Simulation summary

| crystal | space group | case | functional | substitution energy [eV] |
|---|---|---|---|---|
| Cu2ScGaO4 | P-3m1 | Ti at the Ga position, 1 out of 4 | vdW-DF-cx | -2.36 |